Calculated properties

Compound  Space group  Case  Method  Remark  Result
amorphous In-Ga mixed oxide with a molar In-to-Ga ratio of 3:1  -  In atom (bonded to 5 O; to 6 O without the defect; 2.52 Å from the defect) at an O vacancy with one H 2.6 Å away (charge -1; as H on metal; the missing O was bonded to 3 In; the metals nearest to the vacant site are In at 1.6 Å, In at 2.2 Å, In at 2.5 Å, In at 2.8 Å and Ga at 3.0 Å)  r2SCAN  not checked against measurements; a learned potential made the glass; it may ionize in a larger cell; metals trap two of the electrons, and in HSE06 such forms are almost never as stable as charge +1; without the cell's charged background, about 0.2 eV higher per unit of positive charge; with the core hole its sign may differ  initial-state In 1s core-level shift (CLS) from the mean In binding energy in the defect-free film 0.57 eV; initial-state In 1s core-level shift (CLS) from the same atom's binding energy in the pristine structure 0.40 eV
a single P adatom on Zn(0001)  -  -  PBEsol  not checked against measurements  adsorption energy relative to the free atom (negative = bound) -3.584 eV
Al4Sb3As  P-43m  interstitial N, an ordered alloy  HSE06  a lower state may be missing; this method missed its lab check  max. stable charge state q 1 e; lowest stable charge state -3 e
zinc-blende GeSi  -  Au incorporated on the Ge sublattice (Au_Ge), ordered model, charge +1, no free-carrier scattering, 1e20 defects/cm³  HSE06 (partly with r2SCAN force constants) + T-matrix and Boltzmann transport  the same calculation in r2SCAN missed its lab check on dopants that give free carriers; rough, as its electronic state depends on the k-points; the real, disordered material conducts heat much less well; rough, as an atom is too loosely held to be harmonic; the force constants are rough  reduction in lattice thermal conductivity at room temperature 87 %; added lattice thermal resistivity Δ(1/κ_L) at room temperature 52 m K/kW
the gas-phase dissociative ionization e⁻ + La(tBu)Cl2 → LaCl2 + tBu⁺ + 2 e⁻  -  -  CCSD(T)//ωB97X-D3(BJ)  not checked against measurements  thermochemical threshold E_th(0 K) 9.40 eV
WN  Pm-3m  Cl trapped at a vacancy of N, Cl next to 4 W and 8 N  r2SCAN  -  partial charge on chlorine from Bader analysis -0.79 e; Bader atomic volume of chlorine 15.0 Å3
Cu  Fm-3m  Ni-S pair (Ni on Cu's site and S on Cu's site), 108-site supercell, 4.40 Å apart, on lattice sites 4.37 Å apart, sharing 2 host neighbours  r2SCAN  -  d_min(S-Cu) 2.55 Å; displacement of S from the ideal lattice site 0.02 Å
*Ir(CH₂CHCH₂)₃ → *Ir(CH₂CHCH₂)₂(CH₂CCH₂) + *H on Ir(111) predosed with oxygen to 7.4 atoms nm⁻²  -  1.61 nm² cell  optB88-vdW//rev-vdW-DF2  the same calculation in rev-vdW-DF2 missed its lab check on clean surfaces' barriers; the barrier may be far too high, as the path may not begin at the reactant's lowest pose; any barrier to entering the layer is left out  saddle-point energy with respect to the gaseous reactant -0.57 eV
arsenic vacancy with H added, close to the interface between Al₂O₃ and Ga-terminated GaAs(001)  -  1.7 Å into the GaAs from interface 1, the upper cation-terminated (001) face of GaAs against Al2O3  HSE06  one site in one model; includes a wider rearrangement of the stack; the passivant doesn't stay bonded at the defect; its depth differs with its charge; not checked against measurements  reaction energy ΔE of passivation by atom exchange with H₂ molecules, for a Fermi level in the middle of the GaAs band gap (ΔE < 0 if exothermic) -0.54 eV
β-Si₃N₄(0001) with 6.0 F per nm² alongside 6.0 NH per nm²  -  one impact of a neutral 25 eV Ar atom, incident along the normal, on a line that passes 0.15 Å from H 0.7 Å above the top and 0.52 Å from N 0.2 Å below the top, slab at 0 K  PBEsol molecular dynamics  not checked against measurements; one trajectory, not a mean  final count N_broken of broken slab bonds 0.00
InGaZnO4  P2/m  Al on Ga's site next to a vacancy of Ga, with its cations ordered, net spin 0 μB at charge -1 and 1 μB at charge -2, in a metastable form at charge -1  DD-r2SCAN  one charge is never the lowest (negative U); a lower electronic state was found; such values missed their lab check  structural relaxation energy of the q = -1 state from the atomic positions of the q = -2 state 0.55 eV; dimensionless Huang–Rhys coupling constant S for the defect relaxing in charge state -1 from its charge -2 geometry 14; ħω_eff, charge state q = -1, along the -1/-2 configuration coordinate 28 meV; structural relaxation energy of the q = -2 state from the atomic positions of the q = -1 state 0.61 eV; dimensionless Huang–Rhys coupling constant S for the defect relaxing in charge state -2 from its charge -1 geometry 16; ħω_eff, charge state q = -2, along the -1/-2 configuration coordinate 30 meV
uncoated hexagonal La₂O₃ (0001)  -  ordered monolayer of the carboxylic acid C13H26O2 (R-COOH → RCOO* + H*, R = dodecyl, H* on a surface anion), 3.74 molecules per nm², 2 per cell  rev-vdW-DF2  this kind of calculation missed its lab check; includes a rearrangement of the surface  monolayer thickness (top atom of the uncoated surface to top atom of the molecules, excluding H) 11.5 Å
polar Pca2_1 Hf₀.₅Zr₀.₅O₂(001) slab between the Ti faces of two TiN(111) electrodes shorted together  -  8 cation planes thick, ordered alloy, rock-salt TiN strained to fit the film, abrupt single-domain model, polarization counted from cubic fluorite, with Mo in place of the metal of the electrode's first plane at its top interface, polarized away from the top interface  r2SCAN+rVV10  not checked against measurements; the film became distorted at an interface  out-of-plane electric field E_z inside the film (negative if antiparallel to P) -5.6 MV/cm
defective monoclinic ZrO₂ (P21/c) containing non-charge-compensated O vacancies, 3.12% of O sites  -  clamped to the polar phase's (001) plane at +2% biaxial strain, in its own lowest orientation, Zr32O62 cell  r2SCAN+rVV10  not checked against measurements  total energy relative to the ferroelectric orthorhombic (Pca2_1) film -56.4 meV per formula unit
hydroxyl-covered anatase TiO₂(001) with a terminal OH density of 4.7 × 10¹⁴ cm⁻²  -  surface O atom (bonded to 3 Ti, and to Hf of the adsorbate; 1.8 Å below the adsorbate-free surface's top heavy atom; one of 2 alike) beside intact adsorbed HfBr4, coverage 0.78 per nm²  r2SCAN ΔSCF on r2SCAN+rVV10 geometries  its lab check passed, but had no case like this; the real surface's full reconstruction is left out  O 1s core ionization energy (relative to the vacuum level of the surface with no adsorbate, calibrated using one experimental peak) 535.88 eV; O 1s BE shift from the substrate signal 0.22 eV; initial-state O 1s chemical shift referenced to the substrate signal 0.05 eV; final-state (screening) contribution to the O 1s binding energy shift from the substrate line 0.17 eV
fluorinated monoclinic HfO2(-111), with 18.3 F per nm²  -  one impact of a neutral 50 eV Ar atom, incident at 75° from the normal, on a line that passes 1.62 Å from F 0.6 Å above the top and 1.93 Å from F 1.8 Å above the top, slab at 0 K, depths below the host's highest atom, negative above it  r2SCAN molecular dynamics  one trajectory, not a mean  kinetic energy of the substrate at t = 25.9 fs 0.01 eV; kinetic energy of the substrate at t = 30.1 fs 0.03 eV; kinetic energy of the substrate at t = 51.8 fs 1.43 eV; kinetic energy of the substrate at t = 70.3 fs 3.90 eV; kinetic energy of the substrate at t = 88.8 fs 6.83 eV; kinetic energy of the substrate at t = 113 fs 5.57 eV
OH-terminated α-cristobalite SiO₂(101) with 4.9 OH nm⁻² as single silanols  -  reaction O-SiH2(NHtBu)* + H2O2 → O-SiH(NHtBu)(OH)* + H2O (oxidant's insertion; following O-H* + SiH2(NHtBu)2 → O-SiH2(NHtBu)* + tBuNH2; the grafted Si is bonded to one O of the surface), 1.63 nm² cell  transition-state theory on RPBE//r2SCAN+rVV10  not checked against measurements  log10 of the rate constant (s⁻¹) for reaction from the adsorbed state at 300 °C 2.2; log10 of the rate constant (s⁻¹) for reaction from the adsorbed state at 400 °C 3.6
V–O bond cleavage in VO(OH)₂-OVO(OH)₂ (a cluster model of V₂O₅) by H₃PO₄ in aqueous solution  -  3 further explicit waters, etchant at 1 mol/L, a path on which the metal first binds the new group  PBE0-D3(BJ)/SMD//B3LYP-D4  this method missed its lab check; includes the metal's uptake of water; the metal may hold too few waters; forms with a further bridge, which can be much lower, were left out  G(INT2) − G(separated reactants) at 25 °C (bond intact, new non-aqua ligand on the metal) 32.4 kJ/mol
F-terminated Ge(100)-(2×1), one F per dimer atom  -  etch step (*Ge)2(*GeF)GeF + Br(g) → (*Ge)2GeBrF + *GeF• (Br• breaking the Ge-Ge dimer bond), 1.28 nm² cell  r2SCAN+rVV10  not checked against measurements; without the halogen atom's spin-orbit coupling  reaction energy referenced to the separated reactants -2.15 eV
the gas-phase dissociative ionization e⁻ + GaCl3(NHMe2) → GaCl2(NHMe2)⁺ + Cl + 2 e⁻  -  -  CCSD(T)//ωB97X-D3(BJ)  not checked against measurements  thermochemical threshold E_th(0 K) 10.93 eV
MgBr₂ on HfSe₂ (antiparallel heterobilayer, AbC BaC stacking)  -  sites lettered from the bottom, anions in capitals, strained to a common lattice  r2SCAN+rVV10  not checked against measurements  vacuum-aligned VBM at Γ (upper-side vacuum) -5.895 eV; fraction of the VBM state localized on layer 1 from the bottom 100 %; fraction of the VBM state localized on layer 2 from the bottom 0.00 %; CB edge position (M point) vs. top vacuum level -4.875 eV; proportion of the conduction-band-edge state localised in layer 1 from the bottom 100 %; proportion of the conduction-band-edge state localised in layer 2 from the bottom 0.00 %
HfZrO₄  Pc  Ti incorporated on the Hf sublattice (Ti_Hf), net spin 1 μB at charge -1 and 2 μB at charge -2  HISS  -  mass-weighted atomic displacement between the relaxed -1 and -2 charge states 1.48 amu^½ Å; ΔR_max between charge states -1 and -2 0.15 Å
zinc-blende AlSb  -  Pd incorporated on the Al sublattice (Pd_Al), with the pure elements as reservoirs  rev-vdW-DF2 with HSE06 band edges  not checked against measurements  defect formation energy E^f for a mid-gap Fermi level 1.41 eV; most stable charge state with the Fermi level at midgap -1 e
adsorption structure of CF₃ on bare, non-hydroxylated m-ZrO₂(-111)  -  coverage 0.75 per nm², reacted: split into CF (on O) and 2 × F (on Zr), 2 C-F bonds opened  HSE06-D3//r2SCAN+rVV10  not checked against measurements; other products may be lower  E_ads for reactive adsorption from the gas phase (negative if exothermic) -2.73 eV
CuI + Al(CH₃)₂Cl → CuCl + Al(CH₃)₂I (gas-phase ligand exchange)  -  -  PBE0-D3(BJ)//ωB97X-D3(BJ)  not checked against measurements  ΔH of reaction at 298 K 55.0 kJ/mol
the reaction Si2Cl6* → SiCl2SiCl3* + Cl* on Ni/Si-terminated NiSi(111) precovered with 2.6 PF3 per nm²  -  1.16 nm² cell  rev-vdW-DF2  this method missed its lab check on clean surfaces' barriers; the saddle is mainly another motion than the bond's breaking  E_TS − E_IS, with the adsorbed reactant as initial state 0.59 eV; saddle-point energy with respect to the gaseous reactant 0.13 eV; transition-state energy relative to that on the clean surface, both referenced to the gas phase 0.26 eV
the reactant complex of the gas-phase oxidative addition Rh(C2H4)2(acac) + HF → RhH(C2H4)2(acac)F  -  singlet; acac: acetylacetonate  r2SCAN-D4//ωB97X-D3(BJ)  not checked against measurements  H − H(separated reactants) at 298 K -43.3 kJ/mol
bare (111)-oriented platinum surface  -  ordered monolayer of the amine C6H7N (R-NH2 → RNH2*, R = phenyl), 5 molecules per nm², 2 per cell  optB88-vdW on rev-vdW-DF2 geometries  not checked against measurements; noisy by about 0.05 eV  surface work function prior to functionalisation 5.98 eV
the gas-phase ligand exchange GaF3 + SiH2I2 → GaF2I + SiH2FI  -  -  CCSD(T)//ωB97X-D3(BJ)  not checked against measurements  ΔH of reaction at 298 K -104.7 kJ/mol
the reactant complex of the gas-phase protolysis TaBr5 + (CH3)2NNH2 → Ta(CH3N(CH3)NH)Br4 + HBr  -  singlet  PW6B95-D3(BJ)//ωB97X-D3(BJ)  not checked against measurements  H − H(separated reactants) at 298 K -109.3 kJ/mol
amorphous In-Zn mixed oxide with a molar In-to-Zn ratio of 2:1  -  Zn atom (bonded to 4 O; 2.50 Å from the defect) at interstitial H (charge +1; as a hydroxyl; nearest metals Zn at 2.5 Å, In at 2.6 Å, In at 2.7 Å, In at 3.1 Å and Zn at 3.1 Å)  HSE06 on r2SCAN geometries  such values missed their lab check; a learned potential made the glass; includes a lasting rearrangement of the glass  ⁶⁷Zn quadrupolar coupling constant C_Q 23.3 MHz
first transition state in aqueous cleavage of the Si-N bond of Si(NHSiH₃)(NH₂)₂-NH₂ (cluster model of silicon nitride) by HF with H₃PO₄  -  3 further explicit waters, etchant at 1 mol/L, its parts already together, associative path; at this point: Si-O forms  ωB97M-V/SMD//B3LYP-D4  -  Wiberg index of the scissile Si–N bond to the leaving group 0.61; IAO partial charge of the central Si 1.77 e; leaving N atom charge (IAO) -0.79 e; Wiberg index of the developing Si···O bond 0.17